First-principles data

crystal  system  method  remark  result
gaseous SeEtF⁻  doublet, anion of: ethylfluoroselenium  ωB97X-D3(BJ)  -  zero-point energy 1.815 eV
dissociative electron attachment to gas-phase SiF4(THF) yielding SiF4⁻ and tetrahydrofuran  thf: tetrahydrofuran  PBE0-D3(BJ)//ωB97X-D3(BJ)  not checked against measurements  thermochemical threshold E_th(0 K) 0.44 eV
amorphous InGaZnO_x (In/Ga/Zn molar ratio 3/2/1)  In atom (bonded to 5 O; 2.55 Å from the defect) at interstitial H (charge -1; as a hydroxyl; nearest metals In at 2.6 Å, In at 2.7 Å, In at 2.9 Å, In at 2.9 Å and Ga at 3.2 Å)  r2SCAN  such values missed their lab check, which had only other elements; a learned potential made the glass; it may ionize in a larger cell; metals trap two of the electrons, and in HSE06 such forms are almost never as stable as charge +1; the sign means little, as η is near 1  nuclear quadrupole interaction constant C_Q(¹¹⁵In) 132 MHz; asymmetry parameter η of the electric field gradient tensor 0.97
the reaction Ta(NH3)I3* → Ta(NH2)I3* + H* on N-terminated ε-TaN(10-11)  -  optB88-vdW//rev-vdW-DF2  this method puts whole depositions too far uphill  energy change of the surface reaction, each species adsorbed on its own -1.23 eV
reaction MoCl5(g) + SiHCl3(g) → Mo(SiCl3)Cl4(g) + HCl(g)  -  ωB97X-D3(BJ)  -  entropy change from separated reactants to the transition state on the doublet potential energy surface at 298 K and 1 bar -184.7 J/(mol K); vibrational zero-point component of Δ‡H on the doublet PES referenced to the separated reactants -4.9 kJ mol⁻¹
germanium (Ge)  substitutional oxygen, at the measured lattice, charge 0, atom: O with 2 Ge at 1.85 Å, part of the defect  r2SCAN ΔSCF  such values missed their lab check; one k-point can split like atoms by about 0.3 eV  O 1s BE shift referenced to the O_i defect with charge 0 0.08 eV; initial-state term of ΔE_B(O 1s) (reference: interstitial O, defect charge 0) 0.40 eV; final-state relaxation contribution to the O 1s BE shift (reference: O interstitial at charge 0) -0.32 eV
a-InGaZnO4  O atom (bonded to 2 Ga and 1 Zn; 3.84 Å from the defect) at an O vacancy (charge +2; the missing O was bonded to 1 In, 2 Ga and 1 Zn; nearest metals Ga at 2.2 Å, Ga at 2.2 Å, In at 2.3 Å, Zn at 2.7 Å and In at 3.3 Å)  LAK on r2SCAN geometries  such values missed their lab check; a learned potential made the glass  ¹⁷O C_Q 5.05 MHz
free pair of neutral iron and osmium atoms  lowest electronic state identified  scalar-relativistic r2SCAN  -  energy gap between the two lowest electronic configurations found at 1.4 Å 0.60 eV; energy gap between the two lowest electronic configurations found at 1.5 Å 0.26 eV; energy gap between the two lowest electronic configurations found at 1.6 Å 0.13 eV; energy gap between the two lowest electronic configurations found at 1.8 Å 0.01 eV; energy gap between the two lowest electronic configurations found at 2 Å 0.62 eV
homonuclear pair of neutral oxygen atoms in isolation  head-on impact, CM-frame energies, lowest electronic state obtained  scalar-relativistic MP2  not checked against measurements; less sure, as one determinant describes the pair poorly  apsis of the collision at 100 eV 0.568 Å; apsis of the collision at 300 eV 0.4153 Å
one H2 molecule on free-standing pristine monolayer InSe  -  RPBE-D3(0) on r2SCAN+rVV10 geometries  r2SCAN+rVV10 missed its lab check on the few such cases measured; partly strain, at r2SCAN+rVV10's lattice constant  energy at the translocation transition state relative to the isolated gas species and membrane 1.78 eV; diffusion barrier through the sheet, starting from the physisorption site 1.83 eV; barrier E_b from the well in the pore to the highest-energy point of the transit 1.20 eV
ZrSiO4 (amorphous)  reaction Si-O + H2O → Si-OH + H-O of one molecule with one Si-O bond, site-averaged over 3 representative bonds  PBE0-D3(BJ) on r2SCAN+rVV10 geometries  the same calculation in r2SCAN+rVV10 missed its lab check on reaction energies; a learned potential made the glass; the search is unsure in glasses with a metal; at some sites the attacked bond doesn't fully break  energy of reaction from the separated gas molecule and glass, negative when energetically favored 0.30 eV
antipolar Pbca ZrO2 co-doped with 3.12% La and 3.12% Gd on the cation sublattice and charge-compensated by 1.56% vacancies on the O sublattice  fully relaxed, single Zr30LaGdO63 SQS  r2SCAN+rVV10  -  La effective coordination number 6.3; average bond length of La 2.405 Å; Zr effective coordination number 6.7; average bond length of Zr 2.147 Å; Gd effective coordination number 6.8; average bond length of Gd 2.298 Å